First-principles data

A two-dimensional (2D) nanosheet of BiSbSTe2 (two layers, parallel, Te over Te) was studied in DFT-HSE06, where its calculated band gap equals 0.85 eV.
Within AM05, Sc2In (space group P63/mmc) is found to have a calculated band gap of 0.00 eV.
Within DFT-PBE, hexagonal CrWN2 (space group P63/mmc) is found to have a calculated band gap of 0.00 eV.
rhombohedral SnPbSTe (space group R3m) was studied in DFT-PBE, where its calculated band gap equals 0.27 eV.